Simulation summary

InMe3/W(110) adsorption system with no coadsorbates, coverage 0.88 per nm², reacted: split into InCH3 (on W) and 2 × CH3 (on W), 2 In-C bonds opened / rev-vdW-DF2 / shortest bond from adsorbate In to surface W: 2.81 Å